First-principles data

RPA@r²SCAN run on Co2ZrSi2 (I4/mmm) finished: formation energy = -0.7 eV per atom
MACE-MPA-0 (machine-learned potential) run on orthorhombic Co3Ni3Pt2 (Pmmn, No. 59), 2:2 superlattice finished: volume = 12 Å³ per atom
PBEsol run on monoclinic Au2Ba2GaSn (P21/c, No. 14), 2:2 superlattice finished: formation energy = -0.7 eV per atom
HISS run on trigonal Al2AsBiCs2H2 (P3m1, No. 156), 2:2 superlattice finished: calculated band gap = 0.8 eV
PET-OMat-S (machine-learned potential) run on trigonal AuBa2Pt2Sr2Zn (P3m1, No. 156), 4:4 superlattice finished: formation energy = -0.6 eV per atom
LDA run on cubic AlCdFe6 (Pm-3, No. 200), 1:1 superlattice finished: net magnetic moment = 1.6 μB per atom
r2SCAN run on L12 Pt3Ga (Pm-3m) finished: density of states within about 0.4 eV of the Fermi level = 0.569 states/eV per atom
HSE06 run on tetragonal Co2RhTi (P4/mmm, No. 123) (remark: doubtful: it includes the strain energy of another functional's geometry) finished: formation energy = -0.1 eV per atom
LDA run on KAgBr2 (Pmmn), 2 + 2 superlattice finished: mean electron effective mass = 0.28 electron masses
r²SCAN+D3(BJ) run on tetragonal tin diselenide (I-42d, No. 122) finished: median energy of the optical transitions = 4.878 eV
MACE-MPA-0+D3(BJ) (machine-learned potential) run on monoclinic CsGdSSe (P2/m, No. 10), 1:1 superlattice finished: volume = 31 Å³ per atom
HSE06 run on orthorhombic ordered TaMo1.5W1.5 (Pmmn, No. 59), 2:2 superlattice finished: calculated band gap = 0.0 eV